r²SCAN-D4/SMD//B3LYP-D4 with no outer waters gives the aqueous conversion of [Pb(OH)2(H2O)2] (distorted seesaw, singlet) to [Pb(OH)2(H2O)] (trigonal pyramidal, singlet) (H₂O(l) used to balance the equation) (remark: not checked against measurements) a Gibbs energy change under standard-state conditions at 25 °C of -4.4 kJ/mol.
r²SCAN-D4/SMD//B3LYP-D4 with no outer waters gives the aqueous conversion of [BF2(OH)(H2O)] (tetrahedral, singlet) to [BF2(OH)] (trigonal planar, singlet) (H₂O(l) used to balance the equation) (remark: not checked against measurements) a Gibbs energy change under standard-state conditions at 25 °C of 8.1 kJ/mol.
PBE0-D3(BJ)/SMD//B3LYP-D4 with no outer waters gives the aqueous conversion of [Cu(C2HO4)(H2O)2] (roughly seesaw, singlet, ligand bound by 2 carboxyl O, protonated at carboxyl O) to [Cu(C2HO4)(H2O)] (T-shaped, singlet, ligand bound by 2 carboxyl O, protonated at carboxyl O) (balanced by liquid water; ligand, in any protonation state: oxalate) (remark: not checked against measurements) a Gibbs energy change under standard-state conditions at 25 °C of -4.5 kJ/mol.
ωB97M-V/SMD//B3LYP-D4 with no outer waters gives the aqueous conversion of [Cu(C3H6NO2)(H2O)] (distorted T-shaped, singlet, ligand bound by 1 amine N and 1 carboxyl O) to [Cu(C3H6NO2)(H2O)2] (T-shaped, singlet, ligand bound by 1 amine N) (balanced by liquid water; ligand, in any protonation state: L-alaninate) (remark: not checked against measurements) a Gibbs energy change under standard-state conditions at 25 °C of 17.0 kJ/mol.